First-principles data

Task: estimate the HSE result for an Ir-for-Hf substitution (10-fold site) in tetragonal Hf3Te2 in I4/mmm (site fraction 1/15) (remark: doubtful: it includes the strain energy of another functional's geometry).
Answer: substitution energy 0.27 eV

Task: estimate the SevenNet-0 (machine-learned potential) result for Ga substituting for Al in Al2AsSb in I-42d (1 in 20).
Answer: substitution energy 0.15 eV

Task: estimate the PET-OMAD-S (machine-learned potential) result for a P-for-Se substitution (6-fold site) in rhombohedral As8Se3 in R-3m (site fraction 1/12) (remark: doubtful: it includes the strain energy of another functional's geometry).
Answer: substitution energy 0.78 eV

Q: What does GGA-PBEsol give for an Al-for-Hg substitution (4-fold site) in tetragonal Rb5Hg19 in I4/m (site fraction 1/19)?
A: The substitution energy is 0.68 eV.

Q: What does r²SCAN give for a Ni-for-Fe substitution in tetragonal LaFeSn3 in I4mm (site fraction 1/5)?
A: The substitution energy is -1.40 eV.

Task: estimate the WC result for Ge substituting for Si in Li2SiO3 in Cmc21 (1 in 6) (remark: doubtful: it includes the strain energy of another functional's geometry).
Answer: substitution energy 3.42 eV

Q: What does r²SCAN give for a Cr-for-Ga substitution in MAX-phase Mo2GaC (site fraction 1/8)?
A: The substitution energy is 1.23 eV.

Task: estimate the r²SCAN result for a Mn-for-Co substitution (site 1 of 3) in hexagonal Co7B3 in P63mc (site fraction 1/28).
Answer: substitution energy -0.25 eV